At the PBE level, GeWO5 (I4mm) (remark: doubtful) shows a harmonic mean of the directional hole effective masses of 1.470 mₑ.

At the r²SCAN level, a freestanding sheet of Sb4Se3Te3 (isotropic in-plane strain of +3%) (remark: doubtful) shows a harmonic mean of the directional hole effective masses of 1.019 mₑ.

At the GLLB-SC level, a freestanding sheet of AlSe (aluminum monoselenide) (uniaxial Δa/a0 = -0.75%, with a the shortest lattice vector) shows a harmonic mean of the directional hole effective masses of 0.781 mₑ.

At the LDA level, a freestanding sheet of AuCl (gold(I) chloride) (same cell size and shape as AuBr) shows a harmonic mean of the directional hole effective masses of 0.543 mₑ.

According to revTPSS, MgPbGe2N4 (Cm) (at 8 GPa) (remark: doubtful) has a harmonic mean of the directional hole effective masses of 0.638 mₑ.

At the LDA level, a freestanding sheet of YI3 (yttrium iodide) shows a harmonic mean of the directional hole effective masses of 0.437 mₑ.

At the PBEsol+D3(BJ) level, MgO (magnesium oxide) (uniaxial [111] strain of -3%) shows a harmonic mean of the directional hole effective masses of 0.848 mₑ, an E_strain of 8.926 meV/atom and an applied uniaxial stress (σ > 0 for tension) of -10.15 GPa.

At the rev-vdW-DF2 level, alpha-germanium selenide shows a harmonic mean of the directional hole effective masses of 0.358 mₑ.